{"compound": "alpha-PbO", "space_group": "P4/nmm, tetragonal", "method": "PBE+D3(BJ)", "mass per unit volume [g/cm³]": 9.120, "⟨d_NN⟩ [Å]": 2.341, "cell parameter a [Å]": 4.035, "lattice parameter c [Å]": 4.994, "average of the 4 shortest interatomic distances from the Pb site [Å]": 2.341, "experiment": "density = 9.334 g/cm³ (litharge, tetragonal, X-ray), a = 3.97, c = 5 Å (PbO type)"}
{"compound": "Na2H2BiI", "space_group": "Pm, monoclinic", "method": "DFT-PBE", "mass per unit volume [g/cm³]": 4.237, "⟨d_NN⟩ [Å]": 2.324, "cell parameter a [Å]": 5.024, "lattice constant b [Å]": 4.282, "lattice parameter c [Å]": 7.064, "∠(a, c) of the conventional cell [deg]": 98.14}
{"compound": "C15 V2Zr", "space_group": "Fd-3m, cubic", "system": "biaxially strained by -2.4% in the (001) plane", "method": "DFT-r2SCAN", "mass per unit volume [g/cm³]": 6.505, "⟨d_NN⟩ [Å]": 2.684, "minimum first-shell distance around Zr [Å]": 2.989, "d_max from Zr to its first coordination shell [Å]": 3.179, "out-of-plane strain normal to (001) [%]": 4.834, "experiment": "unstrained V2Zr (Fd-3m): density = 6.4 g/cm³"}
{"compound": "Mo", "space_group": "P63/mmc", "method": "DFT-PBEsol", "mass per unit volume [g/cm³]": 10.20, "⟨d_NN⟩ [Å]": 2.732, "cell parameter a [Å]": 2.732, "lattice parameter c [Å]": 4.836, "minimum pair distance r_min around Mo sites [Å]": 2.732, "experiment": "Mo (Im-3m): density = 10220 kg/m³ (>99% pure)"}